We ran r²SCAN molecular dynamics on the recoil ejection of H from the surface of amorphous Si$_{2}$N$_{2}$O with 1.7 NH$_{2}$, 3.4 OH and 3.4 NH per nm² (1.18 nm² slab at 0 K, H launched at 7.368 eV along the outward normal from 1.06 Å below the top atom, 1 bond to substrate O, single run) (remark: a learned potential made the glass) and found that its kinetic energy of the H along the normal (at 1.45 fs) is 6.71 eV, its kinetic energy of the H along the normal (at 3.05 fs) is 4.30 eV, its kinetic energy of the H along the normal (at 5.04 fs) is 1.70 eV, its kinetic energy of the H along the normal (at 9.26 fs) is 0.30 eV and its kinetic energy of the H along the normal (at 21.58 fs) is 0.04 eV. When the recoil ejection of H from the surface of clean Si(100)-p(2×2) buckled-dimer surface after addition of 1.7 HCl per nm² (1.18 nm² slab at 0 K, H launched at 3.706 eV along the outward normal from 0.51 Å below the top atom, 1 bond to substrate Si, single run) is calculated with r²SCAN molecular dynamics, the kinetic energy of the H along the normal (at 2.14 fs) is 2.60 eV, the kinetic energy of the H along the normal (at 4.94 fs) is 1.17 eV, the kinetic energy of the H along the normal (at 9.17 fs) is 0.51 eV and the kinetic energy of the H along the normal (at 15.19 fs) is 0.25 eV.